DFT results

## oxygen at the Σ5 (310)[001] symmetric tilt grain boundary in fcc rhodium, areal solute density 1/0.91 nm⁻²
RPBE results
remark: the same calculation in r2SCAN missed its lab check
minimum segregation energy over all sites, relative to an interstitial site in bulk Rh (negative if bound): -1.27 eV